Calculated properties

Formula	Symmetry	Functional	Result
Ce2Ir5B2	R-3m	DFT (r2SCAN)	states at the Fermi level per eV per atom of its element (Ce 5d) 0.34; states at the Fermi level per eV per atom of its element (Ce 4f) 1.15; states at the Fermi level per eV per atom of its element (Ir 5d) 0.26; states at the Fermi level per eV per atom of its element (B 2p) 0.15
Y5RuAg2	Pbam	DFT (r2SCAN)	states at the Fermi level per eV per atom of its element (Y 4d) 0.93; states at the Fermi level per eV per atom of its element (Ru 4d) 0.24; states at the Fermi level per eV per atom of its element (Ag 4d) 0.052
orthorhombic Ni4Rh3Ir4	Immm	DFT (r2SCAN)	states at the Fermi level per eV per atom of its element (Ni 3d) 1.00; states at the Fermi level per eV per atom of its element (Rh 4d) 1.08; states at the Fermi level per eV per atom of its element (Ir 5d) 1.02
orthorhombic SrAg2Ga	Pnma	DFT (r2SCAN)	states at the Fermi level per eV per atom of its element (Sr 4d) 0.37; states at the Fermi level per eV per atom of its element (Ag 4d) 0.046; states at the Fermi level per eV per atom of its element (Ga 4s) 0.024; states at the Fermi level per eV per atom of its element (Ga 4p) 0.58